DFT results

With DFT (PBE), we obtain for InGaAs2 in P3m1 a formation energy per atom of -0.26 eV atom⁻¹.
Calculations on AlGa3As4 in Cm with DFT (LDA) yield a formation energy per atom of -0.34 eV atom⁻¹.
Calculations on 1T-titanium diselenide with rSCAN (remark: doubtful: it includes the strain energy of another functional's geometry) yield a formation energy per atom of -1.27 eV atom⁻¹.
With DFT (PBE), we obtain for TiMoGe₂ in P-6m2 a formation energy per atom of -0.23 eV atom⁻¹.
With PBE+D3(BJ), we obtain for PdTa₂S₄Se₂ in C2/m a formation energy per atom of -0.86 eV atom⁻¹.
With DFT (PBEsol), we obtain for Sn₃Ge₃P₅N₃ in P-6 a formation energy per atom of 0.36 eV atom⁻¹.
With DFT (PBEsol), we obtain for Li₄CaPbTa₄O₁₄ in Cmmm a formation energy per atom of -2.68 eV atom⁻¹.
Calculations on Cu₃Ir in Pm-3m with DFT (PBEsol) yield a formation energy per atom of 0.13 eV atom⁻¹.